{"formula": "rhombohedral Ir2CoZn", "sg": "R3m", "xc": "HSE06 hybrid DFT", "theoretical bandgap energy [eV]": 0.00}
{"formula": "Hf2TaSSe5", "sg": "Cm", "xc": "HSE12s", "theoretical bandgap energy [eV]": 0.00}
{"formula": "SiSSe", "sg": "P21/c", "case": "sheet, 3 layers", "xc": "DFT-LDA", "remark": "doubtful: the cell may not be fully relaxed", "theoretical bandgap energy [eV]": 2.71}
{"formula": "rutile MoO2", "sg": "P42/mnm", "case": "(110)-oriented surface, 10.4 Å film", "xc": "HISS", "theoretical bandgap energy [eV]": 0.00}
{"formula": "CoNi3Al3", "sg": "Imm2", "xc": "r²SCAN+rVV10", "theoretical bandgap energy [eV]": 0.00}
{"formula": "monoclinic Li3Al2GaS6", "sg": "Cm", "xc": "HSE06 hybrid DFT", "theoretical bandgap energy [eV]": 2.78}
{"formula": "NiCu5Al4", "sg": "Cm", "case": "(010) surface, 6.1 Å film", "xc": "HSE06 hybrid DFT", "theoretical bandgap energy [eV]": 0.00}
{"formula": "orthorhombic MgMnTeSe", "sg": "Pmm2", "xc": "r2SCAN meta-GGA", "theoretical bandgap energy [eV]": 1.44}
{"formula": "monoclinic TaSe2H", "sg": "Cm", "xc": "evGW0@PBEsol", "theoretical bandgap energy [eV]": 2.50}
{"formula": "rock-salt ZnO", "sg": "Fm-3m", "observed": "ZnO (hexagonal, P63mc): band gap = 3.35 eV", "xc": "HSE03", "theoretical bandgap energy [eV]": 2.41}
{"formula": "rhombohedral K5AuP2", "sg": "R-3m", "xc": "HSE06 hybrid DFT", "theoretical bandgap energy [eV]": 1.85}
{"formula": "In4AlAs5", "sg": "I-4", "case": "(100) surface, 14.2 Å film", "xc": "GGA-PBEsol", "theoretical bandgap energy [eV]": 0.75}
{"formula": "PdAsO4", "sg": "I41md", "case": "(110) surface, 4.6 Å film", "xc": "PBEsol+DMFT", "theoretical bandgap energy [eV]": 1.25}
{"formula": "triclinic AgAlSiTe3Se", "sg": "P1", "xc": "HSE06 hybrid DFT", "theoretical bandgap energy [eV]": 2.24}
{"formula": "hexagonal BaRh2In", "sg": "P63/mmc", "case": "(10-10)-oriented surface, 4.0 Å film", "xc": "BEEF-vdW", "theoretical bandgap energy [eV]": 0.00}
{"formula": "Rb3NiO2", "case": "(100)-oriented slab, about 9 Å thick, with Cs for the outermost Rb", "xc": "HISS", "theoretical bandgap energy [eV]": 1.60}